DFT results

Compound	Symmetry	System	Functional	Result
Ba2BiInS5	Cmc21	Eu on Bi's site, in the growth that favours it most	r2SCAN+rVV10 with HSE06 band edges	defect formation energy at mid-gap 0.16 eV
MgRuSn4	I4/mcm	neutral Ru vacancy, Ru-rich	r²SCAN	ΔEf 2.6 eV